Computed values

| compound | symmetry | functional | result | experiment |
|---|---|---|---|---|
| NaGdIn11Al3F24 | Cmmm | r2SCAN | density 4.50 g/cm³; energy above competing phases 123 meV/atom; cohesive energy 4.23 eV/atom | - |
| AgSc(CO3)2 | R-3 | r²SCAN+rVV10 | density 4.03 g/cm³; energy above competing phases -63 meV/atom; cohesive energy 5.92 eV/atom | - |
| Ni3Cd2Al2 | I4/mmm | r2SCAN | density 7.78 g/cm³; energy above competing phases 33 meV/atom; cohesive energy 3.71 eV/atom; states at Fermi level 0.41 per eV per atom | - |
| CsScO2 | P4/nmm | r2SCAN | density 4.50 g/cm³; energy above competing phases 18 meV/atom; cohesive energy 5.50 eV/atom | - |
| AcSCl | Pnma | r²SCAN+rVV10 | density 5.61 g/cm³; energy above competing phases 5 meV/atom; cohesive energy 5.47 eV/atom | - |
| FeRu3Al4 | Im-3m | r2SCAN | density 7.39 g/cm³; energy above competing phases 48 meV/atom; cohesive energy 5.36 eV/atom; states at Fermi level 0.44 per eV per atom | - |
| Ta3VSb12O32 | P1 | r2SCAN | density 6.73 g/cm³; energy above competing phases 8 meV/atom; cohesive energy 5.00 eV/atom | - |
| RbAl6Si2F27 | R32 | r2SCAN | density 3.25 g/cm³; energy above competing phases 25 meV/atom; cohesive energy 5.23 eV/atom | - |
| tetragonal Cr2B | - | PBEsol | density 6.96 g/cm³; energy above competing phases -6 meV/atom; states at Fermi level 0.85 per eV per atom | density = 6.53 g/cm³ (CuAl2 type, theoretical (X-ray) density) |
| Be2Sc2Al4O11 | C2/c | r2SCAN | density 3.69 g/cm³; cohesive energy 6.49 eV/atom | - |
| Ca2AlZr3N4 | P6_3/mmc | r2SCAN | density 4.82 g/cm³; energy above competing phases 95 meV/atom; cohesive energy 5.85 eV/atom; states at Fermi level 0.36 per eV per atom | - |
| Li4UO5 | I4/m | r2SCAN | density 5.78 g/cm³; energy above competing phases -21 meV/atom; cohesive energy 5.31 eV/atom | - |